DFT results

When CuI2O6 [P21] is calculated with DFT (r2SCAN), the cell length a is 5.598 Å, the lattice parameter b is 5.125 Å and the lattice parameter c is 9.277 Å.
We ran vdW-DF-cx on the intermetallic Mo2RhNi(1 1 0) surface [Pmmm] (slab thickness = 4.4 Å) (remark: doubtful: it includes the strain energy of another functional's geometry) and found that its surface energy per unit area is 2.86 J m-2.
We ran DFT (PBEsol) on Pb_Al in indium gallium aluminum arsenide (In3Ga2AlAs6) [Pm] (1 of 4 replaced) and found that its cell length a is 7.250 Å, its lattice parameter b is 4.189 Å, its lattice parameter c is 10.23 Å, its mean dopant–neighbour distance over the 4 closest atoms is 2.736 Å and its volume change per atom is 1.831 %.
When the (010) surface of CdZn4Se2Te3 [Cm] (8.5 Å film) is calculated with hybrid DFT (HSE06), the surface energy per unit area is 0.28 J m-2.
When the Pb5SSe2Te2(0 0 1) surface [Immm] (slab thickness = 11.0 Å) is calculated with hybrid DFT (HSE06), the calculated direct band gap is 0.564 eV.
We ran DFT (r2SCAN) on Y7Sc7Te2Se12 [R3] (distant pair) and found that its cell length a is 10.62 Å, its lattice parameter c is 19.64 Å and its d_min(Te–Te) is 6.843 Å.
We ran r2SCAN-L on the CsAsF4(1 0 0) surface [C2] (slab thickness = 15.2 Å) and found that its valence band maximum below the vacuum level is 6.77 eV.
When the (100) surface of Al3PAs2 [C2] (11.9 Å film) is calculated with DFT (r2SCAN), the electron affinity is 4.28 eV.
We ran DFT (PBEsol) on Ba2Ge6Te7Se [Cm] and found that its calculated VBM–CBM gap is 0.56 eV.
When the intermetallic LiSrBi(1 0 0) surface [Pnma] (slab thickness = 8.1 Å) is calculated with DFT (r2SCAN) (remark: doubtful: the cells may differ in a second way, such as a distortion that only some of them made, so their differences needn't come from the stated change), the surface energy per unit area is 0.76 J m-2.
We ran DFT (r2SCAN) on the (10-10) facet of magnesium scandium nitride (MgSc2N) [P63/mmc] (slab thickness = 11.1 Å) and found that its surface energy per unit area is 1.47 J m-2.
We ran DFT (PBEsol) on IrNiCu4 [P4/mmm] and found that its C33 is 219.6 GPa, its C44 is 118.2 GPa, its Poisson's ratio ν_H in the Hill approximation is 0.346, its longitudinal wave velocity of the polycrystalline aggregate is 5.014 km/s, its speed of sound (shear waves, polycrystal) is 2.432 km/s and its Θ_D (elastic) is 358.2 K.